DFT results

| crystal | case | method | remark | result |
|---|---|---|---|---|
| amorphous SiO2 with 4.1 OH per nm² | N atom (in H8NSi3; bonded to 3 Si) of the adsorbed product of the step O-H* + SiH3(NSi2H6) → O-SiH2(NSi2H6)* + H2, coverage 0.69 per nm² | PBEsol ΔSCF on r²SCAN+rVV10 geometries | not checked against measurements; one small patch, and a learned potential made the glass; the surface is metastable, as it has a lower form; the product may have lower forms | core-level N 1s binding-energy shift (relative to N bonded to 3 Si in gaseous SiH3(NSi2H6)) -0.32 eV |
| β-Si3N4(0001) with 6.0 NH2 and 6.0 NH per nm² | N atom (in C2H7NSi; bonded to 2 C and Si) of the adsorbed product of the step N-H* + N-SiH(NMe2)2* → (N)2SiH(NMe2)* + HNMe2 (earlier: SiH(NMe2)3 binds at N-H and loses NMe2 as HNMe2), coverage 0.67 per nm² | HSE06 ΔSCF on r²SCAN+rVV10 geometries | not checked against measurements; the product may have lower forms | core-level N 1s binding-energy shift (relative to N bonded to 2 C and Si in gaseous SiH(NMe2)3) -1.38 eV |